Computed values

Task: estimate the r²SCAN result for BaF₇HgLu (I4mm, No. 107).
Answer: total magnetic moment per atom 0.00 μ_B/atom

Task: estimate the r2SCAN+rVV10 result for AuBr₄CsRb₂ (I4/mmm, No. 139).
Answer: total magnetic moment per atom 0.00 μ_B/atom

Task: estimate the r2SCAN+U result for V4O4(OH) (P1).
Answer: total magnetic moment per atom 0.00 μ_B/atom

Q: What does r²SCAN give for HfN₂Zn (Pna2₁, No. 33)?
A: The total magnetic moment per atom is 0.00 μ_B/atom.

Task: estimate the r²SCAN result for VRuPt (Cmmm).
Answer: total magnetic moment per atom 0.13 μ_B/atom

Q: What does r2SCAN+rVV10 give for AsS₃ (C2, No. 5)?
A: The total magnetic moment per atom is 0.00 μ_B/atom.

Q: What does PBE give for ordered Ba₀.₅Ca₀.₅O (P6₃/mmc, No. 194)?
A: The total magnetic moment per atom is 0.00 μ_B/atom.

Task: estimate the r²SCAN result for TiCr2H4 (I4/mmm).
Answer: total magnetic moment per atom 0.00 μ_B/atom

Q: What does PBE give for Au₄Bi₃Cs₁₃ (R3, No. 146)?
A: The total magnetic moment per atom is 0.00 μ_B/atom.

Q: What does r²SCAN give for BaCoMnSi₂ (P4/nmm, No. 129)?
A: The total magnetic moment per atom is 0.00 μ_B/atom.

Task: estimate the r2SCAN+rVV10 result for PPbS₄Tl (Pnma, No. 62).
Answer: total magnetic moment per atom 0.00 μ_B/atom

Task: estimate the r²SCAN result for Ga₇I₅Te₈ (Pm, No. 6).
Answer: total magnetic moment per atom 0.00 μ_B/atom

Task: estimate the r²SCAN result for Co₂GaMnTi₂ (R3̄m, No. 166) (remark: the magnetic order is undecided).
Answer: total magnetic moment per atom 0.39 μ_B/atom

Q: What does PBE give for BrF₃Pb₂ (P31m, No. 157)?
A: The total magnetic moment per atom is 0.00 μ_B/atom.

Task: estimate the vdW-DF3-opt2 result for Y3ScO4Br4 (Amm2).
Answer: total magnetic moment per atom 0.00 μ_B/atom

Q: What does r2SCAN+U give for Li4FeO5 (P-1)?
A: The total magnetic moment per atom is 0.00 μ_B/atom.

Task: estimate the r2SCAN+rVV10 result for Ac₂CuSe₄Tl (Cmcm, No. 63).
Answer: total magnetic moment per atom 0.00 μ_B/atom

Q: What does r2SCAN+U+rVV10 give for Br₆MnRu (R3̄, No. 148) (remark: the magnetic order is undecided)?
A: The total magnetic moment per atom is 0.38 μ_B/atom.

Q: What does r²SCAN give for Cr2AsO6 (C2/m)?
A: The total magnetic moment per atom is 0.00 μ_B/atom.

Task: estimate the r²SCAN result for B-type scandium(III) oxide (C2/m, No. 12).
Answer: total magnetic moment per atom 0.00 μ_B/atom

Task: estimate the r2SCAN+rVV10 result for M-europium tantalate (remark: the magnetic order is undecided).
Answer: total magnetic moment per atom 1.00 μ_B/atom

Task: estimate the PBE result for zirconium sulfocarbide MAX phase (P6₃/mmc, No. 194).
Answer: total magnetic moment per atom 0.00 μ_B/atom

Task: estimate the r2SCAN+U result for V4O9(OH) (Aem2).
Answer: total magnetic moment per atom 0.00 μ_B/atom

Task: estimate the r²SCAN result for Chevrel phase CdMo₆Se₈.
Answer: total magnetic moment per atom 0.00 μ_B/atom